Computed values

VAu2 (space group Cmcm, orthorhombic) / LAK / spin moment per V atom: 2.39 μB
V5Ge3 (space group I4/mcm, tetragonal) / HSEsol / spin moment per V atom: 1.63 μB
LaVI5O16 (space group P21/c, monoclinic) / GGA-PBE / spin moment per V atom: 0.65 μB
α′-NaV2O5 / revPBE+D3 / spin moment per V atom: 0.31 μB